First-principles data

## trigonal PtS3TeTi (space group P3m1)
rev-vdW-DF2 results
E_f: -0.8 eV atom⁻¹